crystal & space group & system & functional & result \\
\hline
Zn2Sc3AlO8 & R-3m & +1% biaxial strain in the (0001) plane & rigid-ion Morse (force field) & ΔE vs. the undeformed cell 2.268 meV/atom; mean in-plane normal stress in the tension-positive convention 3.169 GPa \\
GeSi₂N₄ & Cc & -2.25% biaxial strain parallel to (001) & DFT-PBEsol & average volume per atom 9.8 Å³/atom \\
Sn₂OF₂ & C2/m & - & r²SCAN+rVV10 & formation energy per atom -2.06 eV atom⁻¹ \\
Cd₄SSeTe₂ & R3m & (0001) in-plane biaxial strain of +4.5%, no out-of-plane cell relaxation & Stillinger-Weber (force field) & ΔE vs. the undeformed cell 41.30 meV/atom; mean in-plane normal stress in the tension-positive convention 4.563 GPa \\